Simulation summary

Compound & System & Functional & Remark & Binding energy of the Ru 3d5/2 photoemission line (zero at the Fermi level, calibrated using one measured line) [eV] & XPS chemical shift of Ru 3d5/2 from the substrate component [eV] \\
\hline
adsorbate-free Ru (0001) facet & surface Ru atom (bonded to 9 Ru, and to O of the adsorbate; level with the adsorbate-free surface's top heavy atom) beside intact adsorbed BuPO3H2, adsorbate coverage of 0.63 per nm² & PBEsol ΔSCF on r2SCAN+rVV10 geometries & its lab check passed, but had no case like this & 279.89 & -0.11 \\